DFT results

* monoclinic zinc tungstate, Se_O center (2-fold site), 1 of 16 replaced: r2SCAN-L (remark: doubtful: it includes the strain energy of another functional's geometry) substitutional energy 4.05 eV
* ordered HgS0.5Te0.5 (P-4m2), Sb_Te center, 1 of 8 replaced: HSE06 (remark: doubtful: it includes the strain energy of another functional's geometry) substitutional energy 1.37 eV
* ScAgZn2 (Fm-3m), Hf_Sc center, 1 of 8 replaced: PBEsol substitutional energy 0.70 eV
* HfPt6Cu (P4/mmm), Mn_Cu center, 1 of 4 replaced: HSE06 substitutional energy -1.73 eV
* Ni2ZrGe2 (P4/nmm), Ga_Ge center (5-fold site), 1 of 16 replaced: HSE06 (remark: doubtful: it relaxed to a cell whose proportions differ from the given one's by over 8%) substitutional energy 0.42 eV
* tungsten diphosphide (C2/m), Y_W center, 1 of 12 replaced: r2SCAN+SOC substitutional energy 0.03 eV
* Nb2Fe3Co (R-3m), Pd_Co center, 1 of 4 replaced: SevenNet-0 (machine-learned potential) substitutional energy 0.19 eV
* zeta′-Au5Sn, Pb_Au center (next to 9 Au and 3 Sn), 1 of 20 replaced: PET-MAD-S 1.6 (machine-learned potential) substitutional energy 0.33 eV
* Co3NiSi2 (Pmn21), Ir_Co center (site 2 of 3), 1 of 12 replaced: r2SCAN substitutional energy -0.16 eV
* low-pressure magnesium boron nitride, Au_B center, 1 of 6 replaced: r2SCAN substitutional energy 5.43 eV
* TiCoGe (P31m), Pd_Ge center (next to 3 Co and 6 Ti), 1 of 9 replaced: r2SCAN (remark: doubtful: the reference from which the result counts may be unsound) substitutional energy 0.90 eV
* H-phase Ti2AlN, Li_Al center, 1 of 8 replaced: PBEsol substitutional energy 1.65 eV
* VGa3 (I4/mmm), Hg_Ga center (site 2 of 2), 1 of 27 replaced: r2SCAN+rVV10 substitutional energy 1.17 eV
* TaMoN (P4/nmm), Au_Mo center, 1 of 8 replaced: HSE06 substitutional energy 2.68 eV
* CdSnAsSb (Cc), Ag_Cd center, 1 of 8 replaced: AM05 (remark: doubtful: it includes the strain energy of another functional's geometry) substitutional energy 0.75 eV
* Ca3CoIn3Sn2 (P-62m), Cd_Sn center, 1 of 6 replaced: r2SCAN+SOC substitutional energy 0.43 eV
* ordered Sn0.5Ge0.5Se0.25Te0.75 (R3m), Li_Ge center (next to 3 Se and 3 Te), 1 of 8 replaced: PBEsol substitutional energy -1.50 eV
* SrPd3Si (C2/m), Ag_Pd center (12-fold site), 1 of 18 replaced: PBEsol substitutional energy 0.87 eV
* Ba6IrO2 (C2/m), Ca_Ba center (next to 3 O), 1 of 18 replaced: PBEsol substitutional energy -0.07 eV
* silver sulfide (Cmcm), Pt_Ag center (6-fold site), 1 of 16 replaced: r2SCAN substitutional energy 0.76 eV
* Ag4TeO4S (P213), Sn_S center, 1 of 4 replaced: PBEsol substitutional energy 3.61 eV
* Ti4TaN4 (I4/m), Hf_Ti center, 1 of 16 replaced: r2SCAN (remark: doubtful) substitutional energy 0.39 eV
* magnesium peroxide (Pa-3), Ba_Mg center, 1 of 16 replaced: r2SCAN substitutional energy 1.85 eV
* Na3InP2O8 (C2/m), N substituting for O (site 3 of 3), 1 in 24: HSE06 substitutional energy 5.10 eV